Simulation summary

We ran r2SCAN ΔSCF on r2SCAN+rVV10 geometries on a surface Mg atom (bonded to 5 O, and to O of the adsorbate; 0.1 Å above the adsorbate-free surface's top heavy atom; one of 2 alike) beside adsorbed atomic O on bare MgO(100) surface (adsorption density 0.71 nm⁻²) (remark: its calibration, in a metal, may not carry over) and found that its Mg 2p3/2 core ionization energy (relative to the vacuum level of the surface with no adsorbate, calibrated using one experimental peak) is 53.97 eV.